First-principles data

Formula & Symmetry & System & Theory & Result \\
\hline
Co4Cu3 & R-3m & (11-20) surface plane, film thickness 3.7 Å & r2SCAN & surface energy σ 2.2 J m⁻² \\
Mg3ZrIr4 & P4/mmm & neutral magnesium-on-iridium antisite defect (Mg_Ir), supercell size: 32 atoms, reference: pure elements & MACE-MPA-0 (machine-learned potential) & formation energy 0.8 eV \\
AlGeTe3 & P-31m & - & HSE06+D3 & lattice parameter a 6.900 angstrom; c-axis length 7.295 angstrom; mass density 5.327 g/cm^3; ⟨d_NN⟩ 2.584 angstrom; mean interlayer d-spacing 7.295 angstrom \\
potassium trichloride (KCl3) & P-1 & (001) surface plane, film thickness 7.6 Å & LDA & EA 4.7 eV \\